{"compound": "tetragonal TiW2Al5 intermetallic", "space_group": "P4/mmm, #123", "method": "MACE-MPA-0 (machine-learned potential)", "elastic stiffness c44 [GPa]": 99.34, "VRH Poisson's ratio": 0.383}
{"compound": "SrY3Mg4", "space_group": "P4/mmm", "system": "on the lattice of SrCa3Mg4", "method": "PET-OMat-S (machine-learned potential)", "elastic stiffness c44 [GPa]": 24.20, "VRH Poisson's ratio": 0.260, "polycrystalline longitudinal sound velocity [km s⁻¹]": 3.898, "vt (polycrystal) [km s⁻¹]": 2.220, "elastic-constant Debye temperature TD [K]": 230.1}